Crystal  Space group  Functional  Remark  Bulk modulus B [GPa]
monoclinic K2Li4LuSb4Sc  C2/m  DFT (PBEsol)  -  29
trigonal Fe2Ni7  P-31m  DFT (PBEsol)  -  221
monoclinic Hf2In5Zn2Zr2  Pm  DFT (PBEsol)  -  102
orthorhombic Co2Ga3Sc  Cmcm  r2SCAN meta-GGA  -  130
orthorhombic Ge2Nb2PdPt  Pmc2_1  DFT (PBEsol)  -  207
rhombohedral BeCl6GeNa2  R3  DFT (PBEsol)  -  16
orthorhombic CuV5  Cmmm  MACE-MPA-0 (machine-learned potential)  -  157
monoclinic CaGe3S4  Pm  DFT-LDA  doubtful: this method may have relaxed the cell to another structure than the given one  51
monoclinic AlGaRu8TaZr5  P2/m  PET-OMat-S (machine-learned potential)  -  189
rhombohedral BaP2Zr  R-3m  PET-OMAD-S (machine-learned potential)  -  75
Cd5STeSe3  Pm  Stillinger-Weber (force field)  -  52
Co2Ni3PtCu8  C2  MACE-MPA-0 (machine-learned potential)  -  156